Formula; Symmetry; System; Method; Remark; Result
α-quartz SiO2; P3_221, #154; C_{Si}–Ga_{Si} pair, charge -1, C1 symmetry, local vibrational mode: the 5th highest of 5, in a phonon gap; DFT (r2SCAN); "its lab check passed, but had no case like this; may lie within the host's longitudinal optical band"; "harmonic wavenumber 913 cm-1; harmonic wavenumber (¹³C in place of ¹²C at the defect's C) 891 cm-1"
diamond cubic Si; Fd-3m; Au on Si's site next to interstitial H, charge -1, C1 but nearly Cs symmetry, local vibrational mode: the only one, mainly a stretch of Au-H; DFT (r2SCAN); -; "harmonic wavenumber 1923 cm-1; harmonic wavenumber (64-site cell, one k-point) 1929 cm-1; harmonic wavenumber (D in place of the defect's H) 1363 cm-1"